DFT results

the gas-phase dissociative ionization e⁻ + ReO2F2 → ReO2F + F⁺ + 2 e⁻ / PBE0-D3(BJ)//ωB97X-D3(BJ) (remark: not checked against measurements) / thermochemical threshold E_th(0 K): 21.70 eV
PZT 50/50 in R3m, Ga dopant on a Zr site (Ga_{Zr}) / HSE (remark: the host's gap is unsure; not checked against measurements) / (-/+) transition level above the valence band: 0.30 eV / (-/+) transition level below the conduction band: 3.63 eV
lutetium-doped wurtzite GaN (8.33% of cation sites), stress-free, one Ga44Lu4N48 SQS, most favourable unconstrained ferroelectric reversal path identified in a cell of 48 f.u. / r²SCAN (remark: not checked against measurements) / polarization reversal barrier: 99.3 meV per formula unit
L12 MgAg3 in Pm-3m, r2SCAN structure / HSE / average Fermi velocity: 15.4 ×10⁵ m/s